{"formula": "reaction Ru(Me-amd)2(CO)2* → Ru(Me-amd)(CO)2* + Me-amd* on Ru(0001) precovered with 5.0 H per nm²", "case": "1.59 nm² cell, Me-amd: N,N'-dimethylacetamidinate", "xc": "RPBE//rev-vdW-DF2", "remark": "the search may have missed a lower arrangement of the layer; DFT didn't follow the whole path; the clean surface's value is doubtful", "change in apparent activation energy relative to the clean surface, both measured from the gas phase [eV]": 0.11}
{"formula": "breakup of surface-bound Mo(C₆H₆) into surface-bound Mo and C₆H₆ fragments on (110)-oriented molybdenum predosed with oxygen to a surface density of 10.7 atoms/nm²", "case": "1.12 nm² cell", "xc": "RPBE//rev-vdW-DF2", "remark": "the layer has a lower arrangement that the search missed; the clean surface was searched harder than the layer; only an estimate, as no saddle converged; it binds differently on the clean surface", "change in apparent activation energy relative to the clean surface, both measured from the gas phase [eV]": 2.06}
{"formula": "the reaction H2* → 2 H* on Rh(111) precovered with 2.5 (EtCp) per nm²", "case": "1.57 nm² cell", "xc": "optB88-vdW//rev-vdW-DF2", "remark": "the same calculation in rev-vdW-DF2 missed its lab check on clean surfaces' barriers; it binds differently on the clean surface; the clean surface's cell may differ in width", "change in apparent activation energy relative to the clean surface, both measured from the gas phase [eV]": 0.41}
{"formula": "the reaction SiH2Cl2* → SiHCl2* + H* on Si-terminated CoSi2(111) precovered with 5.4 SiCl per nm²", "case": "1.12 nm² cell", "xc": "r2SCAN+rVV10//rev-vdW-DF2", "remark": "the same calculation in rev-vdW-DF2 missed its lab check on clean surfaces' barriers; the clean surface's value is doubtful", "change in apparent activation energy relative to the clean surface, both measured from the gas phase [eV]": 0.29}
{"formula": "SiHCl₃* → SiHCl₂* + Cl* on Si-precovered Ni/Si-terminated NiSi(111) (2.6 Si/nm²)", "case": "1.16 nm² cell", "xc": "RPBE//rev-vdW-DF2", "remark": "the clean surface was searched harder than the layer", "change in apparent activation energy relative to the clean surface, both measured from the gas phase [eV]": 0.54}
{"formula": "reaction Cu(hfac)2* → Cu(hfac)* + hfac* on Al-terminated θ-CuAl2(001) precovered with 15.9 Al per nm²", "case": "1.83 nm² cell, hfac: hexafluoroacetylacetonate", "xc": "r2SCAN+rVV10//rev-vdW-DF2", "remark": "the same calculation in rev-vdW-DF2 missed its lab check on clean surfaces' barriers; it binds differently on the clean surface", "change in apparent activation energy relative to the clean surface, both measured from the gas phase [eV]": 1.36}
{"formula": "reaction MoH2Cp2* → MoHCp2* + H* on Si-terminated tetragonal MoSi2(112) precovered with 15.7 Si per nm²", "case": "1.65 nm² cell", "xc": "r2SCAN+rVV10//rev-vdW-DF2", "remark": "the same calculation in rev-vdW-DF2 missed its lab check on clean surfaces' barriers; the barrier may be far too high, as the path may not begin at the reactant's lowest pose; the search may have missed a lower arrangement of the layer; the layer is metastable; the clean surface was searched harder than the layer; the clean surface's value is doubtful", "change in apparent activation energy relative to the clean surface, both measured from the gas phase [eV]": 0.27}
{"formula": "the reaction Ir(EtCp)(chd)* → Ir(chd)* + (EtCp)* on Ir(111) precovered with 1.2 (EtCp) per nm²", "case": "1.61 nm² cell, chd: 1,3-cyclohexadiene", "xc": "optB88-vdW//rev-vdW-DF2", "remark": "the same calculation in rev-vdW-DF2 missed its lab check on clean surfaces' barriers; DFT didn't follow the whole path; the saddle is mainly another motion than the bond's breaking; the clean surface's value is doubtful", "change in apparent activation energy relative to the clean surface, both measured from the gas phase [eV]": 0.45}